Calculated properties

Calculations on the etch step (*O)2SiCl2 + HCl(g) → (*O)SiCl3 + *OH (HCl breaking the Si-O back bond; once the site has reacted with 1 HCl) on α-cristobalite SiO2(101) with a surface chlorine density of 4.9 nm⁻² (1.63 nm² supercell) with HSE06-D3(BJ)//r2SCAN+rVV10 with a CCSD(T) cluster correction (remark: r2SCAN+rVV10 missed its lab check on barriers) yield an activation barrier (from the adsorbed state) of 1.81 eV, a transition-state energy (relative to the separated reactants) of 1.68 eV, a reverse barrier of 0.63 eV and an overall barrier (largest rise from any state to a later one) of 1.81 eV.
Calculations on the reaction SiH3CH3(g) + H* → SiH2CH3* + H2(g) (exchange with a surface group; the two bonds swap partners) at a surface Ge atom on hydrogen-passivated germanium (110) surface (surface cell area 1.36 nm²) with ωB97M-V//r2SCAN+rVV10 with a CCSD(T) cluster correction (remark: not checked against measurements) yield an activation barrier (from the adsorbed state) of 2.57 eV, a transition-state energy (relative to the separated reactants) of 2.33 eV, a reverse barrier (from the adsorbed products) of 2.67 eV and an overall barrier (largest rise from any state to a later one, desorption included) of 2.57 eV.